{"compound": "IrScY₂", "space_group": "P2₁/c, no. 14", "method": "GGA-PBE", "crystal density [g/cm³]": 6.82, "energy above the lowest-energy combination of other phases [meV per atom]": 21, "cohesive energy per atom [eV per atom]": 5.53, "density of states at the Fermi level [per eV per atom]": 1.16}
{"compound": "TmMgAg", "space_group": "P-62m", "method": "GGA-PBE", "crystal density [g/cm³]": 7.25, "energy above the lowest-energy combination of other phases [meV per atom]": -33, "density of states at the Fermi level [per eV per atom]": 0.78}
{"compound": "ScNi₂NaO₆", "space_group": "P2₁/m, no. 11", "method": "GGA-PBE", "crystal density [g/cm³]": 4.94, "energy above the lowest-energy combination of other phases [meV per atom]": 143, "cohesive energy per atom [eV per atom]": 4.81}
{"compound": "rhombohedral perovskite lanthanum gallate", "method": "r2SCAN+rVV10", "crystal density [g/cm³]": 7.29, "energy above the lowest-energy combination of other phases [meV per atom]": -44, "cohesive energy per atom [eV per atom]": 6.21, "measured": "LaGaO3 (perovskite, Pnma): density = 7.208 g/cm³ (from unit-cell volume)"}
{"compound": "Cr₂PSe₃Br₃", "space_group": "Cc, no. 9", "method": "GGA-PBE", "crystal density [g/cm³]": 4.29, "energy above the lowest-energy combination of other phases [meV per atom]": 19, "cohesive energy per atom [eV per atom]": 3.16}
{"compound": "Ru₂SrGe₂", "space_group": "I4/mmm, no. 139", "method": "r²SCAN", "crystal density [g/cm³]": 7.50, "energy above the lowest-energy combination of other phases [meV per atom]": -101, "cohesive energy per atom [eV per atom]": 4.98, "density of states at the Fermi level [per eV per atom]": 0.36}
{"compound": "NaFeF4", "space_group": "I41md", "method": "r2SCAN+U", "crystal density [g/cm³]": 3.41, "energy above the lowest-energy combination of other phases [meV per atom]": 35, "measured": "NaFeF4 (NaNbO2F2 type, P21/c): density = 3.28 g/cm³ (single crystal, measured density)"}
{"compound": "KAuI₄O₁₂", "space_group": "P1, no. 1", "method": "r²SCAN", "crystal density [g/cm³]": 5.20, "energy above the lowest-energy combination of other phases [meV per atom]": -8, "cohesive energy per atom [eV per atom]": 2.87}
{"compound": "K2CN2", "space_group": "C2/m", "method": "GGA-PBEsol", "crystal density [g/cm³]": 2.23}
{"compound": "GdCu2Ge2", "space_group": "I4/mmm", "method": "r²SCAN", "crystal density [g/cm³]": 8.45, "energy above the lowest-energy combination of other phases [meV per atom]": -68, "cohesive energy per atom [eV per atom]": 4.46, "density of states at the Fermi level [per eV per atom]": 0.23}
{"compound": "SrSiAs₂", "space_group": "I4̄2d, no. 122", "method": "r2SCAN+rVV10", "crystal density [g/cm³]": 4.40, "energy above the lowest-energy combination of other phases [meV per atom]": 26, "cohesive energy per atom [eV per atom]": 3.98}
{"compound": "NiAc₆I₁₀", "space_group": "P1̄, no. 2", "method": "r2SCAN+rVV10", "crystal density [g/cm³]": 5.83, "energy above the lowest-energy combination of other phases [meV per atom]": 33, "cohesive energy per atom [eV per atom]": 3.95}
{"compound": "SnNa₈O₆", "space_group": "R3̄, no. 148", "method": "r2SCAN+rVV10", "crystal density [g/cm³]": 3.54, "energy above the lowest-energy combination of other phases [meV per atom]": 51, "cohesive energy per atom [eV per atom]": 3.55}
{"compound": "CoCl₂ (cobalt chloride)", "space_group": "P4₂/nmc, no. 137", "method": "r2SCAN+rVV10", "crystal density [g/cm³]": 3.11, "energy above the lowest-energy combination of other phases [meV per atom]": 50, "cohesive energy per atom [eV per atom]": 3.56, "measured": "CoCl2 (R-3m): cohesive energy = 3.42 eV per atom (heats of formation); CoCl2 (hexagonal, R-3m): density = 3.36 g/cm³ (298 K)"}
{"compound": "Mg2Pt", "space_group": "I4/mcm", "method": "GGA-PBE", "crystal density [g/cm³]": 7.03, "cohesive energy per atom [eV per atom]": 3.54, "density of states at the Fermi level [per eV per atom]": 0.27}
{"compound": "TaZrSi", "space_group": "P4/nmm, no. 129", "method": "GGA-PBE", "crystal density [g/cm³]": 9.09, "energy above the lowest-energy combination of other phases [meV per atom]": -15, "cohesive energy per atom [eV per atom]": 7.01, "density of states at the Fermi level [per eV per atom]": 0.43}